## TaSe2 in R-3m, -0.75% uniaxial strain along [11-20]
r²SCAN+D3(BJ) results
min. optical phonon freq. at Γ (imag. as negative): 152.3 cm^-1

## rhombohedral LaScS$_{2}$ in R-3m, constrained to the LaYS$_{2}$ lattice
HSE results
min. optical phonon freq. at Γ (imag. as negative): 42.65 cm^-1